DFT results

ordered InSe0.75S0.25 (Pm) | r2SCAN+D3(BJ) | hole mass (harmonic mean over directions) 0.250 m_e | highest zone-centre vibration of the computed cell 279.7 cm⁻¹ | energy of mixing from InS and InSe in the R-3m structure 3.095 meV/atom
ScAg5F8 (C2/m) | r²SCAN (remark: doubtful) | hole mass (harmonic mean over directions) 4.919 m_e
Al2Se5 (I4/m) | PBEsol+D3(BJ) (remark: doubtful) | hole mass (harmonic mean over directions) 3.128 m_e
SrCaAsCl (R3m) | r²SCAN | hole mass (harmonic mean over directions) 0.694 m_e
ordered Ga0.5Al0.5As0.5Sb0.5 (P3m1) | mBEEF | hole mass (harmonic mean over directions) 0.152 m_e
Ag2MgSiS4 (I-4) | PBEsol | hole mass (harmonic mean over directions) 1.095 m_e | shear modulus (Hill average) 17.78 GPa | Young's modulus (Hill average) 49.03 GPa | elastic constant C11 83.64 GPa | elastic constant C12 59.72 GPa
ordered Ba2ZnAs1.5P0.5 (Cm) | PBEsol (remark: doubtful) | hole mass (harmonic mean over directions) 0.436 m_e
Zn3HgMg2Se6 (P3m1) | PBEsol | hole mass (harmonic mean over directions) 0.238 m_e | shear modulus (Hill average) 19.49 GPa | Young's modulus (Hill average) 52.33 GPa | elastic constant C11 81.75 GPa | elastic constant C12 43.31 GPa
Sn2HfS2Se4 (P3m1) | r2SCAN+rVV10 (remark: doubtful: two programs disagree under rVV10) | hole mass (harmonic mean over directions) 0.613 m_e
In2SnSi3O11 (P1) | rVV10 | hole mass (harmonic mean over directions) 5.514 m_e | shear modulus (Hill average) 29.25 GPa | Young's modulus (Hill average) 74.99 GPa | Poisson's ratio (Hill average) 0.282
RbCdPO4 (I-4) | optB88-vdW (remark: doubtful) | hole mass (harmonic mean over directions) 6.364 m_e
Mg2SnGeS6 (R3) | PBEsol | hole mass (harmonic mean over directions) 0.737 m_e